EuPO3 (space group P21/c) by DFT-r2SCAN → formation energy from the elements -2.79 eV/atom